Simulation summary

Task: estimate the HSE06 result for the (100) surface of Mg2ZrRh (space group I4/mmm) (8.6 Å film).
Answer: calculated band gap 0.00 eV